Simulation summary

According to r2SCAN, W₃TaCN₃ [Pmm2] (on the lattice of VW3CN3) has a mean distance to the nearest neighbour of 2.155 Å and a mean distance from the Ta site to its 6 nearest neighbours of 2.167 Å. According to r2SCAN, ScCu3Ga2O6 [P-3m1] (on the lattice of ScCu3In2O6) has a mean distance to the nearest neighbour of 1.944 Å and a mean distance from the Ga site to its 6 nearest neighbours of 2.121 Å. According to HSE06+D3, AlSiS3 [P-31m] (on the lattice of InSiS3) has a mean distance to the nearest neighbour of 2.242 Å and a mean distance from the Al site to its 6 nearest neighbours of 2.519 Å. At the r2SCAN level, TaSi [I4₁md] (on the lattice of TaAs) shows a mean distance to the nearest neighbour of 2.593 Å and a mean distance from the Si site to its 6 nearest neighbours of 2.616 Å. At the HSE06 level, barium orthothiosilicate (Ba₂SiS₄) [P2₁/m] (on the lattice of Sr2SiS4) shows a mean distance to the nearest neighbour of 2.374 Å and a mean distance from the Ba site to its 6 nearest neighbours of 3.123 Å. According to PBEsol, Dy₂AsO₂ [I4/mmm] (on the lattice of Sc2AsO2) has a mean distance to the nearest neighbour of 2.323 Å and a mean distance from the Dy site to its 4 nearest neighbours of 2.139 Å. According to r2SCAN, InGaAl4N3P3 [Cm] (+3% uniaxial strain along [100], other dimensions held) has a mean distance to the nearest neighbour of 2.064 Å, a shortest distance from In to its first shell of neighbours of 2.221 Å and a longest distance from In to its first shell of neighbours of 2.535 Å. According to r2SCAN, Zn₂Cd₂LaBa [P3̄m1] (on the lattice of BaLaAu2Zn2) has a mean distance to the nearest neighbour of 2.906 Å and a mean distance from the Cd site to its 3 nearest neighbours of 2.676 Å. According to r²SCAN+D3(BJ), LuHBr [R3̄m] (on the lattice of LuHCl) has a mean distance to the nearest neighbour of 2.312 Å and a mean distance from the Br site to its 6 nearest neighbours of 2.923 Å. At the r2SCAN level, CaCu2O4 [I41/a] (on the lattice of SrCu2O4) shows a mean distance to the nearest neighbour of 1.947 Å and a mean distance from the Ca site to its 8 nearest neighbours of 2.542 Å. At the r2SCAN level, silver(I) sulfide (Ag₂S) [P2₁2₁2₁] (on the lattice of Ag2Se) shows a mean distance to the nearest neighbour of 2.611 Å and a mean distance from the S site to its 6 nearest neighbours of 2.718 Å. According to r2SCAN, Ti₃N₂ [R3̄c] (on the lattice of Zr3N2) has a mean distance to the nearest neighbour of 2.269 Å and a mean distance from the Ti site to its 4 nearest neighbours of 2.276 Å.